Simulation summary

[r2SCAN meta-GGA] cubic NbW (Fd-3m, cubic): density = 13.73 g/cm³, energy above competing phases = -17 meV/atom, cohesive energy = 7.26 eV/atom, states at Fermi level = 0.65 per eV per atom
[r2SCAN+rVV10] hexagonal RbScCl3 (P6_3/mmc, hexagonal): formation energy = -2.32 eV per atom
[the learned potential PET-MAD, at its own relaxed structure and not DFT's] cubic CsPdPb (F-43m, cubic): volume in a learned potential, at its own relaxed structure = 33.30 Å³ per atom, formation energy in a learned potential, at its own relaxed structures = -0.138 eV per atom, energy above rivals in a learned potential, at its own relaxed structures = 208 meV per atom
[r2SCAN meta-GGA] hexagonal CeCoP (P6_3/mmc, hexagonal): density = 7.30 g/cm³, energy above competing phases = 102 meV/atom, cohesive energy = 5.10 eV/atom, states at Fermi level = 0.75 per eV per atom
[HSE06 hybrid DFT] hexagonal BaAgSb (P-6m2, hexagonal): calculated least direct gap = 0.91 eV
[HSE06 hybrid DFT] RbLuSiO4 (P21): calculated band gap = 6.24 eV
[r2SCAN meta-GGA] rhombohedral NiMnI2 (R3m, rhombohedral): volume = 29.4 Å³ per atom
[GGA-PBE] tetragonal LaMnCuGe2 (I-4m2, tetragonal): density = 7.06 g/cm³, energy above competing phases = 29 meV/atom, cohesive energy = 4.31 eV/atom, states at Fermi level = 0.58 per eV per atom
[r2SCAN meta-GGA] trigonal RbNaCdSe2 (P3m1, trigonal): volume = 30.0 Å³ per atom
[r2SCAN+rVV10] tetragonal MnRhPt2 (P4/mmm, tetragonal): volume = 14.4 Å³ per atom
[r2SCAN meta-GGA] tetragonal Cs2(BF4)Cl (I4/mcm, tetragonal): density = 3.52 g/cm³, cohesive energy = 4.51 eV/atom
[r2SCAN meta-GGA] orthorhombic RbMn3O6 (Cmcm, orthorhombic): magnetic moment = 0.00 μB per atom
[r2SCAN meta-GGA] orthorhombic Sr3CuFe2O8 (Pmmm, orthorhombic): formation energy = -2.18 eV per atom
[r2SCAN meta-GGA] monoclinic CuZn5Ga (C2/m, monoclinic), nonmagnetic calculation: volume = 14.6 Å³ per atom
[r2SCAN meta-GGA] tetragonal BeCO3 (P4_122, tetragonal): volume = 10.1 Å³ per atom
[r2SCAN+U] FeCr2O4 (I41/amd): largest atomic moment = 3.32 μB, magnetisation = 0.31 T, lead of parallel spins over the best other order = -38 meV per magnetic atom; vs expt.: FeCr2O4 (spinel, Fd-3m): saturation moment per atom 0.12 μB